Simulation summary

When K2SnH6 [P-3m1] is calculated with DFT-PBEsol, the bulk modulus is 20 GPa.
We ran r²SCAN+SOC on CdRh2In [Fm-3m] and found that its density of states within about 0.2 eV of the Fermi energy is 0.350 states/eV per atom and its mean Fermi speed is 6.217 10⁵ m/s.
We ran hybrid DFT (HSE06) on α-titanium (ε_[0001] = +2%, uniaxial) and found that its calculated band gap E_g is 0.00 eV. Measurements on unstrained Ti (P63/mmc) find a band gap of 0 eV (a metal, no gap).
We ran PET-OMAD-S (machine-learned potential) on WNb2Mo3 [P4/mmm] and found that its polycrystalline shear modulus in the Voigt-Reuss-Hill approximation is 78.71 GPa, its E_Hill is 211.6 GPa, its elastic constant C11 is 372.4 GPa, its elastic constant C12 is 155.3 GPa, its elastic constant C13 is 152.3 GPa and its elastic constant C33 is 368.7 GPa.
We ran DFT (r2SCAN) on ZrSn2Ga [I4/mmm] (remark: without LO-TO splitting) and found that its highest-frequency Γ mode without LO–TO splitting is 151 cm⁻¹.
We ran DFT (LDA) on Sc2Zn [Cmcm] (remark: doubtful: it includes the strain energy of another functional's geometry) and found that its formation energy from the elements is -0.24 eV atom⁻¹.
We ran DFT (r2SCAN) on Al5Ga [C2] and found that its avg. distance from Ga to its 6 NNs is 2.607 Å and its avg. distance from Al to its 6 NNs is 2.673 Å.
When Cd4SnTe5 [Imm2] is calculated with r²SCAN+D3(BJ), the atomic volume is 36.6 Å³ per atom.